GaAs (space group F-43m), Mn on Ga's site at the Ga core of the perfect 60° dislocation, Burgers vector 1/2⟨110⟩, line along ⟨110⟩, glide plane (111), core structure: glide set, with a 5/7 ring and a single period, one defect per 16.0 Å of line
functional: HSE06 on r²SCAN geometries
remark: not checked against measurements
most stable charge state (at the core, Fermi level at mid-gap): -1 e
most stable charge state (in the bulk, Fermi level at mid-gap): -1 e
transition level above the bulk valence band (0/-1, in the bulk): 0.09 eV